First-principles data

[HSE06+BSE] monoclinic BaPb2Zr3O9 (space group C2): real part of the complex refractive index at 589 nm with excitonic effects = 2.453